At the DD-PBE0 on HSE06 geometries level, the B_Al–Zr_Al pair in 2H-AlN (charge 0, spin 1/2, about C1 symmetry, nucleus: Al with 4 N at 1.89 to 1.91 Å, 5.31 Å from the atom with the most spin) shows a Voronoi atomic spin population ρ of 0.004 electrons.

At the hybrid DFT (HSE06) level, the V_Ge–F_i pair in diamond-cubic Ge (at the measured lattice, charge 0, spin 1/2, about Cs symmetry, nucleus: Ge with 4 Ge at 2.43 to 2.45 Å, 2.43 Å from the atom with the most spin) (remark: sensitive to the k-mesh) shows a Voronoi atomic spin population ρ of 0.056 electrons, a PAW-sphere s spin population of the atom of 0.003 electrons, a p-orbital spin population in the atom's PAW sphere of 0.019 electrons and an atomic d spin population ρd (PAW sphere) of 0.004 electrons.

According to hybrid DFT (HSE06), vanadium (V, which isn't a vacancy) on Si's site next to interstitial F in 4H-SiC (P63mc) (4H polytype, charge -2, spin 1, on the hexagonal site of Si, about Cs symmetry, nucleus: Si with 4 C at 1.81 to 1.91 Å, 3.1 Å from the atom with the most spin, mean of 2 alike) has a Voronoi atomic spin population ρ of 0.005 electrons, a PAW-sphere s spin population of the atom of 0.002 electrons, a p-orbital spin population in the atom's PAW sphere of 0.003 electrons and an atomic d spin population ρd (PAW sphere) of -0.001 electrons.

According to PBEsol on HSE06 geometries, W on Si's site in zinc-blende SiGe (F-43m) (an ordered alloy, charge 0, spin 1, about Td symmetry, nucleus: Si with 4 Ge at 2.40 Å, 3.95 Å from the atom with the most spin, mean of 12 alike) has a Voronoi atomic spin population ρ of 0.020 electrons.